We ran LDA on Ti2Pd2GeSi (Pmn21) and found that its calculated band gap Eg is 0.00 eV. We ran PBE on Ta3Nb2Ru5 (P2/m) and found that its distance from niobium to the closest atom in its first coordination shell is 2.661 Å and its longest Nb bond length in the first coordination shell is 3.081 Å. We ran PET-OMAD-S (machine-learned potential) on TaNb3N4 (Pmm2) and found that its K0 is 300 GPa. When Cd2ZnSSe2 (Cm) (-2% (100) biaxial strain) is calculated with r2SCAN, the atomic volume is 25.1 Å3/atom.